band alignment (HSE06, as a correction to r²SCAN) gives the (010) surface of GdTaO4 (C2/c) an electron barrier height Φe from cubic SiC calculated with HSE06 of 1.61 eV, a HSE06 hole injection barrier from cubic SiC of 1.91 eV and a HSE06 barrier height min(Φe, Φh) from SiC (cubic) for the most stable surface orientation of 1.61 eV. band alignment (HSE06, as a correction to r²SCAN) predicts that YHfTaO6(210) (Pna2_1) (against: SiC) (remark: about 0.8 eV less on a face of like energy) has an electron barrier height Φe from cubic SiC calculated with HSE06 of 2.97 eV. band alignment (HSE06, as a correction to r²SCAN) predicts that LaSc(BO3)2(112) (P-1) (against: SiC) (remark: about 1.1 eV less on a face of like energy) has an electron barrier height Φe from cubic SiC calculated with HSE06 of 3.31 eV. band alignment (HSE06, as a correction to r²SCAN) predicts that La2Si2O7(10-1) (P2_1/c) (against: SiC) has an electron barrier height Φe from cubic SiC calculated with HSE06 of 2.72 eV, a HSE06 hole injection barrier from cubic SiC of 1.53 eV and a HSE06 barrier height min(Φe, Φh) from SiC (cubic) for the most stable surface orientation of 1.53 eV.